Computed values

| Crystal | Symmetry | Theory | E_form [eV/atom] | expt. |
|---|---|---|---|---|
| Al1 Cs2 F6 Y1 | No. 225 | r2SCAN meta-GGA | -3.2 | - |
| AgPbF8 | P-1 | r2SCAN meta-GGA | -1.4 | - |
| B4 Ni1 V4 Zn1 | No. 25 | r2SCAN meta-GGA | -0.7 | - |
| Co2 Cs3 O5 | No. 8 | r²SCAN+U | -1.4 | - |
| Ga2 Mn5 O12 Pt1 | No. 71 | r2SCAN meta-GGA | -1.7 | - |
| Mo2Fe3As | P63/mmc | r2SCAN meta-GGA | 0.0 | - |
| B2 Lu4 O9 | No. 1 | PBE0 | -3.3 | - |
| Al1 H6 La1 | No. 166 | r2SCAN meta-GGA | -0.4 | - |
| K1 Rb2 Te4 Tl1 | No. 187 | r²SCAN+rVV10 | -0.8 | - |
| O5 Pa1 U1 | No. 46 | r²SCAN+rVV10 | -3.7 | - |
| CsCl (caesium chloride) | No. 65 | DFT (PBE) | -2.0 | CsCl (Pm-3m): formation enthalpy -443.04 kJ/mol (298 K) |
| K2 O11 V4 | No. 12 | r²SCAN+rVV10 | -2.5 | - |
| Ag1 P1 Rb1 | No. 194 | r²SCAN+rVV10 | -0.2 | - |
| Cl4 O1 S1 | No. 8 | r²SCAN+D4 | -0.5 | - |
| Al2 Pd1 Y1 | No. 63 | r2SCAN meta-GGA | -0.8 | - |
| Os1 Ta2 | No. 139 | DFT (PBE) | -0.3 | - |
| Cs3CoO4 | Pmma | r²SCAN+U | -1.2 | - |
| C1 La2 Te1 | No. 166 | r²SCAN+rVV10 | -1.0 | - |
| Ir1 La1 Os1 Si2 | No. 129 | r2SCAN meta-GGA | -0.9 | - |
| Cs2 Cu1 Fe1 H6 | No. 164 | r2SCAN meta-GGA | -0.2 | - |
| Mn2 O4 Sr1 | No. 14 | r²SCAN+U+rVV10 | -2.4 | - |
| NaBePO4 | Cm | HSE06 hybrid DFT | -2.5 | - |
| Mn2 O6 Te1 | No. 149 | r²SCAN+U | -1.7 | - |
| LuIrOSe2 | P-3m1 | vdW-DF-cx | -1.6 | - |